Simulation summary

Compound & Method & Result \\
\hline
a (10-11) grain boundary in Ru with S for its tight atom & PET-MAD (a learned potential) & average segregation energy per defect -0.59 eV; excess volume V$_{ex}$ 0.828 Å \\
Σ27(552) GB in Mo & r²SCAN & GB energy 2.264 J/m2; excess volume V$_{ex}$ 0.291 Å; RA product 0.682 fΩ m² \\
silicon diffusion via Si⁰-Si²⁺-O at the -2.0% strained SiO$_{2}$/Si(111) interface (model A, entry 28, Si-Si bond length 2.46 Å, Si-O-Si bond angle 136°) & r2SCAN (CP2K, relaxed, arrangements: 3) & defect formation energy E$_{form}$, taking the atom in crystalline silicon as the reference 2.48 eV \\
O-covered Ti(0001) & PET-MAD (a learned potential) & adsorption energy E$_{ads}$ of O at 1/4 monolayer -7.18 eV; adsorption energy of oxygen on increasing the coverage from 1/4 to 1/2 ML -7.10 eV; oxygen adsorption energy for the coverage step from 1/2 to 1 ML -6.34 eV; ω$_{⊥}$ of adsorbed O at θ = 1/4 ML 492 cm-1 \\